MVS run on B3P2Bi [P3m1], on the lattice of B3P2Sb finished: density of states within about 0.4 eV of the Fermi energy = 0.072 states/eV per atom
SG4 run on LaLuAg2Cu2Zn6 [Imm2] finished: density of states within about 0.4 eV of the Fermi energy = 0.460 states/eV per atom